Simulation summary

PBE0-D3(BJ) run on gaseous FeCpI(CO)2 finished: shortest Fe-C distance, centre to ligand = 1.763 Å, longest center-to-ligand Fe-C distance = 2.110 Å, Fe-I bond length (central atom to ligand) = 2.588 Å, intrinsic atomic orbital (IAO) charge of the central Fe atom = 0.67 e, q_Bader(Fe), central atom = 0.80 e
ωB97X-D3(BJ) run on gaseous FeCpH(CO)2⁻, doublet, anion of: dicarbonyl(cyclopentadienyl)hydridoiron finished: distance from the Fe centre to the nearest ligand C atom = 1.768 Å, longest Fe(center)–C(ligand) distance = 2.350 Å, center-to-ligand Fe-H separation = 1.509 Å, C–Fe–C valence angle = 99 degrees, C-Fe-Cp angle (min.) = 126 degrees, C-Fe-Cp angle (max.) = 127 degrees
PBE0-D3(BJ) run on gaseous Fe(MeCp)2 finished: shortest Fe-C distance, centre to ligand = 2.030 Å, longest center-to-ligand Fe-C distance = 2.039 Å, intrinsic atomic orbital (IAO) charge of the central Fe atom = 0.79 e, q_Bader(Fe), central atom = 0.78 e